We ran r²SCAN on AlPd6W in P4/mmm, no. 123 and found that its average QTAIM charge of W is 1.12 e, its average QTAIM charge of Pd is -0.45 e and its average QTAIM charge of Al is 1.60 e.
We ran r²SCAN on IrSrGe2 in Cmcm, no. 63 and found that its average QTAIM charge of Sr is 1.38 e, its average QTAIM charge of Ir is -1.25 e and its average QTAIM charge of Ge is -0.07 e.
We ran r²SCAN on PtPdLa2 in R-3m, no. 166 and found that its average QTAIM charge of La is 1.50 e, its average QTAIM charge of Pd is -1.38 e and its average QTAIM charge of Pt is -1.62 e.
When Pt5Rh5Ru2 in C2/m, no. 12 is calculated with r²SCAN, the average QTAIM charge of Ru is 0.43 e, the average QTAIM charge of Rh is 0.10 e and the average QTAIM charge of Pt is -0.27 e.
When Ru4Sc11 in Fm-3m, no. 225 is calculated with r²SCAN, the average QTAIM charge of Sc is 1.27 e and the average QTAIM charge of Ru is -3.50 e.
When C14H12CuN6NiO2 in C2/c is calculated with r²SCAN+rVV10, the average QTAIM charge of Cu is 1.24 e, the average QTAIM charge of Ni is 0.78 e, the average QTAIM charge of C is 0.39 e, the average QTAIM charge of O is -1.24 e, the average QTAIM charge of N is -1.40 e and the average QTAIM charge of H is 0.28 e.
We ran r²SCAN on NbCr3S8 in R-3m, no. 166 and found that its average QTAIM charge of Cr is 1.39 e, its average QTAIM charge of Nb is 2.04 e and its average QTAIM charge of S is -0.78 e.
When Sr2Pd7ZnP3 in I-4m2 is calculated with r²SCAN, the average QTAIM charge of Sr is 1.41 e, the average QTAIM charge of Pd is -0.27 e, the average QTAIM charge of Zn is 0.52 e and the average QTAIM charge of P is -0.48 e.
When Sn2Rh2Ti in Pmmn, no. 59 is calculated with r²SCAN, the average QTAIM charge of Ti is 1.48 e, the average QTAIM charge of Rh is -1.11 e and the average QTAIM charge of Sn is 0.37 e.
When Ir3NiHf8 in C222, no. 21 is calculated with r²SCAN, the average QTAIM charge of Hf is 1.13 e, the average QTAIM charge of Ni is -1.61 e and the average QTAIM charge of Ir is -2.48 e.
We ran r²SCAN+rVV10 on C10H8N8 in P-1, no. 2 and found that its average QTAIM charge of C is 0.65 e, its average QTAIM charge of H is 0.20 e and its average QTAIM charge of N is -1.02 e.
We ran r²SCAN on Bi2Pd4Zr3Sb2 in I-42m, no. 121 and found that its average QTAIM charge of Zr is 1.68 e, its average QTAIM charge of Pd is -1.00 e, its average QTAIM charge of Bi is -0.30 e and its average QTAIM charge of Sb is -0.21 e.
We ran r²SCAN on GaCu2 in Pnma, no. 62 and found that its average QTAIM charge of Cu is -0.09 e and its average QTAIM charge of Ga is 0.18 e.
When Sn4PtPd15 in P4/mmm, no. 123 is calculated with r²SCAN, the average QTAIM charge of Pd is -0.22 e, the average QTAIM charge of Pt is -0.26 e and the average QTAIM charge of Sn is 0.88 e.
When Ga2ZnAuY in I-4m2, no. 119 is calculated with r²SCAN, the average QTAIM charge of Y is 1.71 e, the average QTAIM charge of Au is -1.15 e, the average QTAIM charge of Zn is 0.03 e and the average QTAIM charge of Ga is -0.30 e.
When SrCuC2O6 in P-1, no. 2 is calculated with r²SCAN+U, the average QTAIM charge of Sr is 1.71 e, the average QTAIM charge of Cu is 1.33 e, the average QTAIM charge of C is 2.36 e and the average QTAIM charge of O is -1.29 e.
We ran r²SCAN on Pa2O2Se in P-3m1, no. 164 and found that its average QTAIM charge of Pa is 2.11 e, its average QTAIM charge of O is -1.39 e and its average QTAIM charge of Se is -1.44 e.
We ran r²SCAN on Ca2Ir2InSn3 in Cm and found that its average QTAIM charge of Ca is 1.39 e, its average QTAIM charge of Ir is -1.60 e, its average QTAIM charge of In is 0.15 e and its average QTAIM charge of Sn is 0.09 e.
When Ga2Ni4Y2Ba in C2/m, no. 12 is calculated with r²SCAN, the average QTAIM charge of Ba is 1.07 e, the average QTAIM charge of Y is 1.56 e, the average QTAIM charge of Ni is -0.82 e and the average QTAIM charge of Ga is -0.46 e.
When Pu3NpCs4Se8 in R-3m, no. 166 is calculated with r²SCAN+rVV10, the average QTAIM charge of Cs is 0.77 e, the average QTAIM charge of Np is 1.81 e, the average QTAIM charge of Pu is 1.74 e and the average QTAIM charge of Se is -1.26 e.
When Ga16Pd3Sc4 in P4/mmm, no. 123 is calculated with r²SCAN, the average QTAIM charge of Sc is 1.47 e, the average QTAIM charge of Pd is -0.93 e and the average QTAIM charge of Ga is -0.19 e.
When Pt4Mn in I4/m, no. 87 is calculated with r²SCAN, the average QTAIM charge of Mn is 1.11 e and the average QTAIM charge of Pt is -0.28 e.
When ZnAu4PdMg2 in P4/mmm, no. 123 is calculated with r²SCAN, the average QTAIM charge of Mg is 1.64 e, the average QTAIM charge of Pd is -0.30 e, the average QTAIM charge of Au is -0.85 e and the average QTAIM charge of Zn is 0.44 e.
We ran r²SCAN on thallium borohydride in F-43m, no. 216 and found that its average QTAIM charge of Tl is 0.76 e, its average QTAIM charge of B is 1.78 e and its average QTAIM charge of H is -0.64 e.
We ran r²SCAN on GaCa4P in P4/mmm, no. 123 and found that its average QTAIM charge of Ca is 1.31 e, its average QTAIM charge of Ga is -2.95 e and its average QTAIM charge of P is -2.31 e.
We ran r²SCAN+rVV10 on Hg4TeSe3 in Pmn21 and found that its average QTAIM charge of Hg is 0.37 e, its average QTAIM charge of Te is -0.16 e and its average QTAIM charge of Se is -0.44 e.
We ran r²SCAN+U+rVV10 on VTeF2 in P2/c, no. 13 and found that its average QTAIM charge of V is 1.62 e, its average QTAIM charge of Te is 0.01 e and its average QTAIM charge of F is -0.82 e.
We ran r²SCAN+rVV10 on Al2CaSe4 in P4/nbm, no. 125 and found that its average QTAIM charge of Ca is 1.56 e, its average QTAIM charge of Al is 2.23 e and its average QTAIM charge of Se is -1.51 e.
We ran r²SCAN on Sc4AuC2As in P-6m2 and found that its average QTAIM charge of Sc is 1.70 e, its average QTAIM charge of Au is -1.05 e, its average QTAIM charge of C is -2.18 e and its average QTAIM charge of As is -1.38 e.
When AgMgC2O6 in P-1, no. 2 is calculated with r²SCAN, the average QTAIM charge of Ag is 1.11 e, the average QTAIM charge of Mg is 1.78 e, the average QTAIM charge of C is 2.39 e and the average QTAIM charge of O is -1.28 e.
We ran r²SCAN on Ga4TiSc3 in Pmma, no. 51 and found that its average QTAIM charge of Sc is 1.34 e, its average QTAIM charge of Ti is 0.93 e and its average QTAIM charge of Ga is -1.24 e.
When GaCuHfGe in P4/nmm, no. 129 is calculated with r²SCAN, the average QTAIM charge of Hf is 1.49 e, the average QTAIM charge of Cu is -0.23 e, the average QTAIM charge of Ga is -0.41 e and the average QTAIM charge of Ge is -0.86 e.